Simulation summary

PBE run on Fe6Co6PtNi [P4mm], (100) in-plane biaxial strain of +1%, no out-of-plane cell relaxation finished: net magnetization = 2.02 μ_B/atom
PBE run on lithium iron(III) oxide [I4_1/amd] finished: net magnetization = 0.00 μ_B/atom
rSCAN run on MnAu2 [I4/mmm] finished: net magnetization = 1.36 μ_B/atom; vs experimental value: saturation moment per atom 1.16 μB (in a saturating field, field-induced ferromagnetic state, above 20 kOe)
PBE run on K2NiF4-type distrontium ruthenate finished: net magnetization = 0.05 μ_B/atom
PBE run on vanadium diselenide, 2D sheet finished: net magnetization = 0.22 μ_B/atom
PBE run on Cr5Tl2Sn [F222] finished: net magnetization = 0.00 μ_B/atom
WC run on BaMoP2O8 [C2/m] finished: net magnetization = 0.17 μ_B/atom
PBEsol run on NiAs-type chromium antimonide, at 15 GPa finished: net magnetization = 1.13 μ_B/atom